First-principles data

near-interface Si vacancy at nitrided SiO2 on the polar faces of 4H-SiC, 3.8 Å into the 4H-SiC from interface 2, the C face, (000-1), of 4H-SiC against nitrided SiO2, at a site bonded to 4 C
functional: TASK
remark: one site in one model; the defect moves or rebonds away from this site; the same calculation in HSE06 missed its lab check
effective correlation energy U (negative for negative-U behavior), charge state -1: 1.14 eV

O_2Ge≡Si• center near the SiO2/Ge(001) interface, 1.1 Å from interface 2 on the amorphous SiO2 side
functional: TASK
remark: one site in one model; a nearby site is lower; a lower state of another sort isn't counted; the same calculation in HSE06 missed its lab check
effective correlation energy U (negative for negative-U behavior), charge state 0: 0.19 eV

interstitial hydrogen close to the interface of o-HfO2(100) with amorphous SiO2, interface 2, 4.0 Å deep in orthorhombic HfO2, binds 1 O when in charge state +1 and 3 Hf when in charge state -2
functional: DFT-HSE06
remark: one site in one model; the H stays a proton, with its electrons on the stack's own atoms; this method missed its lab check
effective correlation energy U (negative for negative-U behavior), charge state 0: -2.87 eV

vacant Ga site near the interface of pseudomorphic Al0.5Ga0.5N on GaN(0001), GaN side of interface 1, the Ga-face (0001) of GaN facing Al0.5Ga0.5N, 6.2 Å in, 4 N neighbours
functional: HISS
remark: one site in one model; a broken-symmetry spin state; the same calculation in HSE06 missed its lab check
effective correlation energy U (negative for negative-U behavior), charge state 0: 0.54 eV

vacant Ga site near the interface of pseudomorphic Al0.25Ga0.75N on GaN(0001), 6.1 Å deep in Al0.25Ga0.75N, from interface 2 (N-polar (000-1) GaN against Al0.25Ga0.75N), 4-fold N coordinated
functional: TASK
remark: one site in one model; the defect moves or rebonds away from this site; includes a wider rearrangement of the stack; a broken-symmetry spin state; the same calculation in HSE06 missed its lab check
effective correlation energy U (negative for negative-U behavior), charge state +1: 0.33 eV

Ga_As near the Al2O3/cation-terminated In0.5Ga0.5As(001) interface, depth 2.6 Å into In0.5Ga0.5As from interface 1 (top cation-terminated In0.5Ga0.5As(001)/Al2O3 interface), bonded to 2 Ga and 2 In
functional: TASK
remark: one site in one model; includes a wider rearrangement of the stack; not converged with the cell's size; its depth differs with its charge; the same calculation in HSE06 missed its lab check
effective correlation energy U (negative for negative-U behavior), charge state +1: -0.72 eV
effective correlation energy U (negative for negative-U behavior), charge state 0: 1.34 eV

interstitial-type O defect near the boundary of non-crystalline HfO2 on non-crystalline In3GaZn2O8, site 4.3 Å deep on the a-In3GaZn2O8 side of interface 2, coordination 1 In + 2 O for q = +2, 3 In + 1 Zn for q = -2
functional: DFT-HSE06
remark: one site in one model; includes a wider rearrangement of the stack; not converged with the cell's size; this method missed its lab check
effective correlation energy U (negative for negative-U behavior), charge state -1: -0.94 eV

N_O in amorphous In-Ga-Zn-O (In:Ga:Zn = 3:1:1), averaged across sites
functional: DD-PBE0
remark: a learned potential made the glass; not checked against measurements, and a related check on crystals missed; a single hole may be bound too weakly
correlation energy U including structural relaxation: -0.07 eV

N_O defect near the interface between amorphous HfO2 and the amorphous InGaZn4O7 beneath it, interface 2, depth 5.5 Å into a-HfO2, 4 hafnium neighbors
functional: DFT-HSE06
remark: one site in one model; includes a wider rearrangement of the stack; not converged with the cell's size; this method missed its lab check
effective correlation energy U (negative for negative-U behavior), charge state +4: 0.26 eV
effective correlation energy U (negative for negative-U behavior), charge state +3: -0.21 eV
effective correlation energy U (negative for negative-U behavior), charge state +2: 0.13 eV
effective correlation energy U (negative for negative-U behavior), charge state +1: 0.26 eV
effective correlation energy U (negative for negative-U behavior), charge state 0: -1.19 eV

interstitial O near the interface of amorphous La2O3 on amorphous SiO2, 2.0 Å into the amorphous SiO2 from interface 1, bonded to 1 La + 1 O + 1 Si at charge 0, bonded to 2 Si at charge -2
functional: HISS
remark: one site in one model; includes a wider rearrangement of the stack; the defect moves or rebonds away from this site; not converged with the cell's size; its depth differs with its charge; the same calculation in HSE06 missed its lab check
effective correlation energy U (negative for negative-U behavior), charge state -1: -2.05 eV

Fe_Ga defect near the interface between amorphous Al2O3 and the amorphous InGaZnO4 beneath it, interface 2, depth 0.4 Å into a-InGaZnO4, 5 oxygen neighbors
functional: DFT-r2SCAN
remark: one site in one model
effective correlation energy U (negative for negative-U behavior), charge state 0: 1.36 eV

vacant Si site near the interface between a SiO2 overlayer and Si0.75Ge0.25(110) constrained to the in-plane lattice of Si, 8.7 Å from interface 1 on the Si0.75Ge0.25 side, at a site with 3 Ge and 1 Si nearest neighbours
functional: DFT-HSE06
remark: one site in one model; this method missed its lab check
effective correlation energy U (negative for negative-U behavior), charge state -1: 0.27 eV
effective correlation energy U (negative for negative-U behavior), charge state -2: 0.34 eV

oxygen interstitial (O_i) in the vicinity of the interface between HfO2/SiO2 and Si0.5Ge0.5(001) coherently strained to silicon, 0.8 Å from the upper (001) face of Si0.5Ge0.5, interface 1, into amorphous SiO2, bonded to 2 Si (charge 0) or 2 Si (charge -2)
functional: DFT-r2SCAN
remark: one site in one model; includes a wider rearrangement of the stack; its rebonding leaves an atom further out short of a bond; not converged with the cell's size; its depth differs with its charge; the same calculation in HSE06 missed its lab check
effective correlation energy U (negative for negative-U behavior), charge state -1: 0.20 eV

Zr_Si substitutional defect near the interface of Hf0.5Zr0.5O2(100) in its orthorhombic phase on amorphous SiO2, interface 1, depth 1.1 Å into a-SiO2, 4 oxygen neighbors
functional: HISS
remark: one site in one model; the same calculation in HSE06 missed its lab check
effective correlation energy U (negative for negative-U behavior), charge state 0: 4.95 eV

Ga replacing As near the interface between a HfO2 overlayer and GaAs(110), interface 1, upper (110) surface of GaAs adjoining HfO2: site 3.1 Å within GaAs, bonded to 4 Ga
functional: HISS
remark: one site in one model; includes a wider rearrangement of the stack; not converged with the cell's size; the same calculation in HSE06 missed its lab check
effective correlation energy U (negative for negative-U behavior), charge state +1: -0.13 eV

dangling bond of Ge3≡Ge• type near the Ge(111)/GeO2 interface, in the germanium, 0.8 Å away from interface 2
functional: TASK
remark: one site in one model; the same calculation in HSE06 failed its lab check on Si and SiC
effective correlation energy U (negative for negative-U behavior), charge state 0: 0.53 eV

Ga vacancy near the interface between SiO2 and GaN(1-100), 6.3 Å into the GaN from interface 1, site bonded to 4 N
functional: HISS
remark: one site in one model; the defect moves or rebonds away from this site; the same calculation in HSE06 missed its lab check
effective correlation energy U (negative for negative-U behavior), charge state +3: 1.03 eV

a Si vacancy near the interface of Si3N4 on Si(111), 7.0 Å into the Si from interface 1, at a site bonded to 4 Si
functional: TASK
remark: one site in one model; a nearby site is lower; a lower state of another sort isn't counted; not converged with the cell's size; the same calculation in HSE06 missed its lab check
effective correlation energy U (negative for negative-U behavior), charge state -1: 0.31 eV

silicon vacancy close to the Si(111)/SiO2 interface, d = 4.7 Å into Si from interface 2, 4 bonded Si neighbours
functional: HISS
remark: one site in one model; the same calculation in HSE06 missed its lab check
effective correlation energy U (negative for negative-U behavior), charge state 0: 0.84 eV
effective correlation energy U (negative for negative-U behavior), charge state -1: 0.66 eV

interstitial carbon near the 4H-SiC(0001)/Al2O3 interface, interface 1, 4H-SiC (0001) (Si face)/amorphous Al2O3, d = 1.1 Å into the Al2O3, in the +2 charge state bonded to 1 Al + 2 O, in the -2 charge state to 3 Al + 1 O
functional: DFT-r2SCAN
remark: one site in one model; includes a wider rearrangement of the stack; its depth differs with its charge; the same calculation in HSE06 missed its lab check
effective correlation energy U (negative for negative-U behavior), charge state 0: 0.95 eV

oxygen vacancy (V_O) close to the interface of ZnO(11-20) with amorphous Al2O3, 2.3 Å into the ZnO from interface 1, site bonded to 4 Zn
functional: DFT-HSE06
remark: one site in one model; this method missed its lab check
effective correlation energy U (negative for negative-U behavior), charge state +1: -0.53 eV

Ga vacancy near the interface between Al2SiO5 and GaN(0001), depth 0.8 Å in GaN, interface 1 = Ga-polar (0001) GaN meeting Al2SiO5, 3 N + 1 O nearest neighbours
functional: DFT-r2SCAN
remark: one site in one model; the same calculation in HSE06 missed its lab check
effective correlation energy U (negative for negative-U behavior), charge state -2: 0.67 eV

N_O defect in a-Ga-Zn-O (Ga/Zn = 1/2), at the oxygen site bound to gallium at 1.86 and 1.88 Å and to zinc at 1.96 Å before defect formation
functional: DFT-HSE06
remark: a learned potential made the glass; not checked against measurements, and a related check on crystals missed; a single hole may be bound too weakly; one site in one model
correlation energy U including structural relaxation: 0.38 eV

interstitial H near the interface of amorphous Al2O3 on SnO(001), d = 5.3 Å from interface 2 into SnO, 1 O bond(s) for q = +1, 2 Sn bond(s) for q = -1
functional: r2SCAN+rVV10
remark: one site in one model; the same calculation in HSE06 missed its lab check
effective correlation energy U (negative for negative-U behavior), charge state 0: -0.30 eV

Co on Si's site near the interface of pseudomorphic Si0.75Ge0.25 on Si(001), 2.1 Å into the Si0.75Ge0.25 from interface 1, at a site bonded to 4 Si
functional: HISS
remark: one site in one model; not converged with the cell's size
effective correlation energy U (negative for negative-U behavior), charge state 0: 0.73 eV

interstitial hydrogen near the interfaces of Si3N4 with the two polar faces of Al0.25Ga0.75N, Si3N4 side of interface 2 between N-polar Al0.25Ga0.75N(000-1) and amorphous Si3N4, depth 5.7 Å, coordinated by 1 N in the +1 charge state and 1 Si in the -1 state
functional: DFT-r2SCAN
remark: one site in one model; its rebonding leaves an atom further out short of a bond; the defect moves or rebonds away from this site; the H stays a proton, with its electrons on the stack's own atoms; its depth differs with its charge; the same calculation in HSE06 missed its lab check
effective correlation energy U (negative for negative-U behavior), charge state 0: -3.53 eV

O vacancy near the interface of an amorphous Al2O3 layer on a WSe2 monolayer, interface 1, depth 5.8 Å into a-Al2O3, 4 aluminum neighbors
functional: TASK
remark: one site in one model; an unsure charge correction; a lower structure may be missing; the same calculation in HSE06 missed its lab check
effective correlation energy U (negative for negative-U behavior), charge state +1: -1.58 eV

O-vacancy defect near the SiO2/Si0.25Ge0.75(001) interface, Si0.25Ge0.75 strain-free, interface 2, depth 2.9 Å into a-SiO2, 2 silicon neighbors
functional: TASK
remark: one site in one model; the same calculation in HSE06 missed its lab check
effective correlation energy U (negative for negative-U behavior), charge state +1: -2.62 eV

interstitial-type O defect near the boundary of non-crystalline Al2O3 on non-crystalline In3GaZn2O8, site 1.4 Å deep on the a-Al2O3 side of interface 2, coordination 1 Al + 2 O for q = +2, 3 Al + 1 In for q = -2
functional: DFT-HSE06
remark: one site in one model; includes a wider rearrangement of the stack; this method missed its lab check
effective correlation energy U (negative for negative-U behavior), charge state -1: -0.44 eV

interstitial H in the near-interface region of the Si3N4/GaN(1-100) system, d = 0.0 Å from interface 2 into GaN, 1 N bond(s) for q = +1, 1 Si bond(s) for q = -1
functional: TASK
remark: one site in one model; the defect moves or rebonds away from this site; the H stays a proton, with its electrons on the stack's own atoms; its depth differs with its charge; the same calculation in HSE06 missed its lab check
effective correlation energy U (negative for negative-U behavior), charge state 0: -1.68 eV

vacant P site near the interface of pseudomorphic In0.5Ga0.5P on GaAs(001), 0.7 Å from interface 1 on the In0.5Ga0.5P side, at a site with 3 Ga and 1 In nearest neighbours
functional: TASK
remark: one site in one model; includes a wider rearrangement of the stack; not converged with the cell's size; the same calculation in HSE06 missed its lab check
effective correlation energy U (negative for negative-U behavior), charge state -2: 0.03 eV

interstitial-type O defect near the boundary of non-crystalline HfO2 on non-crystalline In2O3, 3.0 Å deep in the a-HfO2 layer measured from interface 2, with bonds to 3 Hf and 1 O when charged 0, and to 3 Hf when charged -2
functional: HISS
remark: one site in one model; the same calculation in HSE06 missed its lab check
effective correlation energy U (negative for negative-U behavior), charge state -1: -1.08 eV